Calculated properties

compound	space group	theory	mean spacing of the layers [Å]
monoclinic ordered W0.5Mo0.5SSe	Cm, #8	PBE+D3(BJ)	6.217
monoclinic SnMoS4 (tin molybdenum sulfide)	C2/m, #12	PBE+D3(BJ)	5.778
monoclinic ordered W0.75Mo0.25S1.75Te0.25	Cm, #8	r²SCAN+D3(BJ)	6.405
monoclinic ordered Zr0.5Ti0.5SeTe	Pm, #6	PBE+D3(BJ)	6.251